DFT results

the gas-phase reaction WF5(NEtMe) → WF5 + NEtMe was studied in a collision-limit estimate on CCSD(T)//PBE0-D3(BJ) (remark: not checked against measurements), where its log10 of an upper bound on the high-pressure rate constant in s⁻¹ (200 °C) equals -14.6, its log10 of an upper bound on the high-pressure rate constant in s⁻¹ (300 °C) equals -8.5 and its log10 of an upper bound on the high-pressure rate constant in s⁻¹ (400 °C) equals -4.3.

Within B2GP-PLYP-D3(BJ)//ωB97X-D3(BJ), the electron-attachment-induced fragmentation of vapor-phase AsHBr into AsBr⁻ and neutral H (remark: not checked against measurements) is found to have a thermochemical threshold energy at 0 K of 1.34 eV.